First-principles data

formula & symmetry & theory & result \\
\hline
K2NaVBr6 (potassium sodium vanadium bromide) & Fm-3m, cubic & HSE06 & calculated min. direct gap 2.61 eV \\
Ba2CaSn2Sb4 (barium calcium tin antimonide) & C2/m, monoclinic & r2SCAN+rVV10 & principal EFG component Vzz at the Ba site 1.94 ×10²¹ V/m²; quadrupole asymmetry parameter for barium 0.52; magnitude of e²qQ/h at the Ba site 11.1 MHz; highest Ba NQR frequency 5.77 MHz; principal EFG component Vzz at the Ca site -1.59 ×10²¹ V/m²; quadrupole asymmetry parameter for calcium 0.82 \\
Ca-Zr-Pd compound CaZrPd6 & P4/mmm, tetragonal & r²SCAN & average Bader volume per Ca atom 11.5 Å³; average Bader volume per Zr atom 12.4 Å³; average Bader volume per Pd atom 18.1 Å³ \\
La-Co-Ga compound La6Co2Ga & Immm, orthorhombic & r²SCAN & ΔEf -0.17 eV per atom \\
FO3V2 & Cmcm, orthorhombic & HSE06 & max abs(m) in V atomic spheres 1.50 Bohr magnetons \\
Sr8AlRh3O16 (strontium aluminum rhodium oxide) & I-42m, tetragonal & r²SCAN & principal EFG component Vzz at the Al site -1.89 ×10²¹ V/m²; quadrupole asymmetry parameter for aluminum 0.34; magnitude of e²qQ/h at the Al site 6.70 MHz; highest Al NQR frequency 1.97 MHz \\
BaLaNbNiO6 & P1, triclinic & r2SCAN+U & ΔEf -3.01 eV per atom \\
La-Pt-Ag compound LaPtAg2 & Cmcm, orthorhombic & r²SCAN & average Bader volume per La atom 21.6 Å³; average Bader volume per Pt atom 23.4 Å³; average Bader volume per Ag atom 21.0 Å³ \\